Calculated properties

When PtGa2SiS6 in P21/c is calculated with HSE06+D3, the computed bandgap energy is 2.3 eV.

We ran r²SCAN on Ta2OsSi in I-4 (no spin) and found that its computed bandgap energy is 0.0 eV.

We ran HSE on Bi3TcO7 in P21 and found that its computed bandgap energy is 0.0 eV.

We ran r²SCAN on InRhTiO5 in P-1 and found that its computed bandgap energy is 1.3 eV.

We ran r²SCAN on SrScAlTiO6 in P21 and found that its computed bandgap energy is 3.6 eV.

We ran HSE on Cs6MgGe6Si2 in Fmm2 and found that its computed bandgap energy is 1.9 eV.

When MnGeO2(BO3) in P21/c is calculated with r²SCAN+U, the computed bandgap energy is 1.1 eV.

We ran r²SCAN+rVV10 on La3GdO in Pm-3m and found that its computed bandgap energy is 0.0 eV.